DFT results

K₄SnGeSe₂Te₂ (space group Pm, no. 6) by DFT-PBEsol => hole effective mass (harmonic mean over directions) 0.378 m₀, G_VRH 7.20 GPa, VRH-averaged elastic modulus E 18.73 GPa, Poisson's ratio (Voigt–Reuss–Hill average) 0.301, longitudinal wave velocity of the polycrystalline aggregate 2.707 km/s